Calculated properties

Crystal & Symmetry & System & Theory & Density of states within about 0.4 eV of the Fermi level [states/eV per atom] & Spin polarisation near the Fermi level [%] & Net spin moment of the cell [μB] & Largest spin moment on one atom [μB] \\
\hline
ZrNi12 & C2/m & copper on the nickel site (12-fold site), site fraction 1/24 & HSE06 & 0.301 & -5.09 & 17.15 & 0.893 \\